Si2 Ta2 Ti1 (space group #127) by HSE06 (remark: doubtful: it includes the strain energy of another functional's geometry) → heat of formation -0.79 eV/atom
B4AsP3 (space group P-43m) by PET-OMAD-S (machine-learned potential) → heat of formation -0.32 eV/atom